Computed values

| Formula | Space group | System | Functional | Remark | Result |
|---|---|---|---|---|---|
| Sc3GaAlN5 | Imm2 | (010) surface, 4.4 Å film | PBEsol | - | electron affinity 2.88 eV |
| MoCuO4-III(100) slab | P-1 | 13.9 Å thick layer | PBEsol | not the ground state | density of states within about 0.2 eV of the Fermi level 0.302 states/eV per atom; spin polarisation near the Fermi level -36.44 %; largest spin moment on one atom 0.445 μB |
| NbNaS6 | Cc | neutral He interstitial defect (He_i), calculated in a cell of 32 atoms | HSE06 | - | largest shift of a host atom 0.142 Å |
| SrCuGaSi2 | I-4m2 | (100) surface, 8.5 Å film | r2SCAN+SOC | - | work function 3.59 eV |
| Ga2PdRhLa | I-4m2 | Zn on the Ga site (ZnGa), 1 out of 10 | r2SCAN | - | substitution energy 0.61 eV |
| GaMo2C | R3m | F on the C site (FC), 1 out of 7 | vdW-DF3-opt2 | - | density of states within about 0.4 eV of the Fermi level 0.567 states/eV per atom |
| CuAlTiS4 | Imma | neutral Ti-on-Al antisite, 28-atom cell, from the pure elements | r2SCAN | - | formation energy -1.17 eV |
| AgAu4Pt(010) slab | Cmc21 | 22.1 Å thick layer | r2SCAN | doubtful: the cells may differ in a second way, such as a distortion that only some of them made, so their differences needn't come from the stated change | work function 4.92 eV |
| IrRu2Hf3(110) slab | P4/mmm | 9.2 Å thick layer | HSE06 | doubtful: it includes the strain energy of another functional's geometry | surface energy 2.07 J/m2 |
| V3N2 | R-3c | neutral vacancy on the vanadium sublattice (v_V), vanadium-rich, 40 atoms/cell | HSE06 | doubtful: it includes the strain energy of another functional's geometry | formation energy 2.32 eV |
| TiSe2 | P63/mmc | - | r2SCAN+D3(BJ) | - | formation energy -1.24 eV/atom |
| Cu4Ag3 | R3 | Pd on the Cu site (PdCu) (site 1 of 2), 1 out of 16 | PBEsol | - | substitution energy -0.43 eV |
| Al4Ga3AgCa2 | C222 | Si on the Ga site (SiGa) (4-fold site), 1 out of 9 | r2SCAN | - | lattice constant a 6.014 Å; lattice constant b 6.010 Å; lattice constant c 11.02 Å; mean distance from the doped site to its 4 nearest neighbours 2.562 Å; change in volume per atom -0.291 % |
| Mg2CdZn2S5 | I-4m2 | (100) surface, 3.9 Å film | AM05 | - | ionization potential 5.88 eV |
| MoTa2Zr2C5 | Cm | Nb on the Ta site (NbTa) (site 1 of 2), 1 out of 6 | PBEsol | - | substitution energy 0.12 eV |
| Ni2PdSi3 | P4mm | Sn on the Si site (SnSi) (site 1 of 6), 1 out of 24 | r2SCAN | - | substitution energy 1.24 eV |
| MoTaN | P4/nmm | Mn on the Mo site (MnMo), 1 out of 8 | r2SCAN | - | density of states within about 0.4 eV of the Fermi level 0.318 states/eV per atom |
| Al3PtFe2 | P4/mmm | neutral vacancy on the Fe sublattice (VFe), supercell size: 24 atoms, reference: pure elements | PET-OMat-S (machine-learned potential) | - | formation energy 0.97 eV |
| Ni2CoIrSc4(11-20) slab | R-3m | 8.9 Å thick layer | BLYP | - | work function 2.96 eV |
| triclinic CaSi2O5 | - | In on the Si site (InSi) (site 5 of 5), 1 out of 8 | SCAN+rVV10 | - | net spin moment of the cell 1 μB; largest spin moment on one atom 0.528 μB |
| ZnKSb(11-20) slab | P-6m2 | 9.0 Å thick layer | optPBE-vdW | - | calculated smallest direct gap 0.724 eV |
| GaInSSe | P3m1 | 2D sheet, 1 layer thick | r2SCAN+D3(BJ)-ATM | - | calculated band gap 1.79 eV |
| AgW6(10-10) slab | R-3 | 3.4 Å thick layer | r2SCAN | - | work function 4.69 eV |
| MgSO4 | I41/amd | (110) surface, 4.7 Å film | HSE06 | - | ionization potential 9.22 eV |